Calculated properties

Li2ZnGeSe4 [I-42m] by DFT (PBEsol) => lowest optical-branch frequency at the BZ center (negative for an imaginary mode) 65.80 cm-1
Ir6TiHfSc4 [C2/m, monoclinic] by AM05 => mean density of states in a window of roughly ±0.4 eV centred on EF 0.506 states/eV per atom
Cr4MnMgSe8 [F-43m, cubic] by DFT (r2SCAN) => lowest optical-branch frequency at the BZ center (negative for an imaginary mode) 91.30 cm-1
RhY3Mg3Si2 [P-62m, hexagonal] by DFT (PBEsol) => elastic constant C33 125.8 GPa, elastic constant C44 72.01 GPa, ν (Hill average) 0.236, longitudinal wave velocity of the polycrystalline aggregate 5.768 km s⁻¹, vt (polycrystal) 3.392 km s⁻¹, elastic-constant Debye temperature TD 407.9 K
ordered In0.75Ga0.25As [P-4m2, tetragonal] by DFT (PBEsol) => atomic volume 26.8 A^3/atom
ordered Co5Si0.5Ge0.5 [C2/m, monoclinic] by AM05 (remark: doubtful: it includes the strain energy of another functional's geometry) => formation energy per atom -0.12 eV per atom
ZrTi2Pt3Si3 [P3m1], -2% biaxial strain in the (0001) plane by SCAN+rVV10 => strain energy 15.01 meV atom⁻¹, mean biaxial stress (tension positive) -6.835 GPa
Li5NBr2 [Immm], +3.38% shear strain between [010] and [100] by PET-OMat-S (machine-learned potential) => lowest optical-branch frequency at the BZ center (negative for an imaginary mode) 76.65 cm-1
Ta2K3AsO9 [P-3m1, trigonal] by DFT (PBEsol) (remark: doubtful) => directionally averaged hole effective mass (harmonic mean) 1.361 m₀
La2GaCu3O6 [C2/m] by DFT (r2SCAN) (remark: doubtful) => effective mass of electrons 0.83 m₀
Pb2FeNaO6 [R3, rhombohedral] by DFT (r2SCAN) => largest atomic spin magnetic moment 2.272 μB
LiNbRhTl [F-43m] by DFT-LDA => computed minimum direct energy gap 0.939 eV
kesterite SnCu2BeS4 by hybrid DFT (HSE06) => mass density 4.279 g/cm^3, mean distance to the closest neighbouring atom 2.210 Å, unit cell dimension a 5.341 Å, lattice parameter c 10.43 Å, avg. distance from S to its 4 NNs 2.299 Å
MgLi2Br4 [Cmmm, orthorhombic], sheared by +1.5% between the [100] and [001] axes by PBE0 (remark: without LO-TO splitting) => highest-frequency Γ mode without LO–TO splitting 336 cm-1
ZnTe, sheared by +2.25% between the [110] and [001] axes by DFT (r2SCAN) => mean distance to the closest neighbouring atom 2.637 Å, minimum first-shell coordination distance d_min of Te 2.637 Å, maximum distance from Te to its first-shell neighbors 2.657 Å
CaCo2Si2N [I4/mmm] by hybrid DFT (HSE06) => atomic volume 13.4 A^3/atom